[harmonic transition-state theory on rev-vdW-DF2] *MoBr4 → *MoBr3 + *Br on Mo3Si(110) (Si-terminated) (remark: this method missed its lab check on barriers; it probably has a faster way to split): log10 k_fwd (s⁻¹) at 200 °C = 11.0, log10 k_fwd (s⁻¹) at 300 °C = 11.3, log10 k_fwd (s⁻¹) at 400 °C = 11.6, log10 of the reverse rate coefficient in s⁻¹ per surface site at 300 °C, for unit coverages of the reacting species = 5.5, common logarithm of the reaction probability per molecule striking the surface from the gas at 300 °C = 0.0
[DFT (r2SCAN)] amorphous indium gallium oxide with an atomic In:Ga ratio of 1:1, O atom (bonded to 1 In and 2 Ga; 1.89 Å from the defect) at interstitial H (charge +1; as a hydroxyl; nearest metals In at 2.7 Å, In at 2.7 Å, Ga at 2.8 Å, In at 2.8 Å and In at 2.9 Å) (remark: not checked against measurements; a learned potential made the glass; includes a lasting rearrangement of the glass; without the cell's charged background, about 0.2 eV higher per unit of positive charge; with the core hole its sign may differ): O 1s binding energy shift in the initial-state approximation, relative to the O mean in the pristine film = 0.42 eV, initial-state O 1s core-level binding energy shift relative to the same atom in the defect-free structure = 0.37 eV
[PBEsol ΔSCF on r2SCAN+rVV10 geometries] hydroxylated m-HfO2(-111) slab with 2.3 singly coordinated and 2.3 bridge-bonded OH groups per nm² of surface, F atom (bonded to B, and to Hf of the surface; one of 2 alike) of intact adsorbed BF3, coverage 0.76 per nm² (remark: not checked against measurements): F 1s binding energy minus that of F bonded to B in gaseous BF3 = -3.23 eV
[HSE06 on r2SCAN geometries] amorphous InGaZnO4 (cooled at 270 K/ps), hydroxyl's H at an O vacancy holding two H (charge +2) (remark: such values missed their lab check, which had only other elements; a learned potential made the glass; some sites include a lasting rearrangement of the glass): avg. absolute ²H QCC (C_Q, 8 sites) = 0.252 MHz, ²H nuclear quadrupole coupling constant C_Q (absolute value, minimum over 8 sites) = 0.221 MHz, ²H quadrupole coupling e²qQ/h (C_Q), largest magnitude among 8 sites = 0.268 MHz, standard deviation (1σ) of the magnitude of the ²H quadrupolar coupling constant C_Q over 8 sites = 0.019 MHz
[LC-ωPBE-D3(BJ)/SMD//B3LYP-D4] Ge-Si bond breaking by H2O in the water-solvated GeH(OH)2-SiH3 cluster model of SiGe, 3 further explicit waters, in pure water, direct path with no adduct (remark: this method missed its lab check): Gibbs energy change ΔG for forming the prereaction complex from the separated reactants at 25 °C = 13.0 kJ mol⁻¹, free energy of activation for the first step (Ge–O bond formation with Ge–Si bond scission and H transfer) measured from the separated reactants at 25 °C = 176.5 kJ mol⁻¹, ΔG of the intermediate vs. separated reactants (bond broken, new group bound to the center, 25 °C) = 167.2 kJ mol⁻¹, Gibbs free energy of the product complex relative to the separated reactants at 25 °C = -7.7 kJ mol⁻¹
[ωB97M-V/SMD//B3LYP-D4 with 12 explicit outer waters] aqueous ligand exchange [Cu(H2O)6]²⁺ + F⁻ → [CuF(H2O)5]⁺ + H2O (remark: this method missed its lab check; the method's mean absolute error on like measurements is 1.8 log units): base-10 logarithm of the binding constant K at 25 °C = 2.8, standard Gibbs free energy of reaction at 25 °C = -16.0 kJ mol⁻¹
[DFT (r2SCAN)] (110)-oriented all-bcc W/Ta/W sandwich with a spacer of 4 Ta monolayers, listed from the bottom up, strained by up to 2.7%, close-packed rows parallel (remark: an idealized interface): lower tungsten net Bader charge per unit area = -3.1 e/nm², σ_Bader(Ta) = 6.3 e/nm², net Bader charge per unit area of the upper W = -3.1 e/nm²
[r2SCAN+rVV10 with HSE06 band edges] zinc-blende indium monoantimonide, Ga dopant on an In site, in the growth that favours it most, with chemical potentials relative to the elements of -0.01 eV for Ga and 0 eV for In (remark: an unsure finite-size correction; not checked against measurements): formation energy E_f of the defect with charge 0 for a Fermi level at the top of the valence band = 0.10 eV, formation energy (EF = Eg/2) = 0.10 eV